The reaction O-H* + Zr(MeCp)2Me(OMe) → O-Zr(MeCp)2Me* + MeOH (first ligand exchange) on hydroxylated monoclinic ZrO₂(1̄11) surface bearing 4.5 bridging OH per nm² (cell area 1.33 nm²) was studied in r2SCAN+rVV10, where its saddle-point distance R(H···O) of the bond formed in the reaction equals 1.15 Å, its saddle-point distance R(Zr···O) of the bond formed in the reaction equals 2.11 Å, its TS bond length of the scissile O-H bond equals 1.26 Å, its TS bond length of the scissile Zr-O bond equals 2.46 Å and its lower bound for the imaginary frequency ν‡ at the saddle point equals 668 cm^-1.
The reaction O-H* + Cu(acac)2 → O-Cu(acac)* + Hacac (first ligand exchange) on hydroxylated α-Al₂O₃ substrate, (0001) face, bridging OH site density 15.3 nm⁻² (1.37 nm² supercell) was studied in r2SCAN+rVV10 (remark: the saddle may be that of another motion), where its R(H-O) in the transition-state geometry, new bond equals 0.98 Å, its R(Cu-O) in the transition-state geometry, new bond equals 1.90 Å, its TS bond length of the O–H bond that is cleaved equals 2.13 Å, its R(Cu-O) in the transition-state geometry, shorter of the two bonds broken equals 2.08 Å, its transition-state interatomic distance of the Cu–O bond broken in the reaction, larger of two values equals 3.38 Å and its lower bound on the imaginary vibrational wavenumber of the transition state equals 76 cm^-1.
The reaction N-H* + SiHMe(OEt)2 → N-SiHMe(OEt)* + EtOH (first ligand exchange) on β-Si₃N₄(0001) slab with 6.0 NH₂ and 6.0 NH surface sites per nm² (cell area 1.50 nm²) was studied in r2SCAN+rVV10, where its saddle-point distance R(H···O) of the bond formed in the reaction equals 1.43 Å, its saddle-point distance R(Si···N) of the bond formed in the reaction equals 1.83 Å, its TS bond length of the scissile N-H bond equals 1.12 Å, its TS bond length of the scissile Si-O bond equals 2.53 Å and its lower bound for the imaginary frequency ν‡ at the saddle point equals 204 cm^-1.